Calculated properties

compound	system	theory	remark	shortest H-Ru distance (adsorbate H, surface Ru) [Å]	shortest I-Ru distance (adsorbate I, surface Ru) [Å]	longest C–H bond in the adsorbed species [Å]	intra-adsorbate C–C bond length [Å]	adsorbate C–I bond length [Å]
adsorbed CH3CHI on Ru(0001) with preadsorbed PF3 at 2.9 per nm²	periodic surface cell of 1.02 square nanometres	rev-vdW-DF2	an adsorbed state may be short-lived	1.99	2.66	1.22	1.42	2.09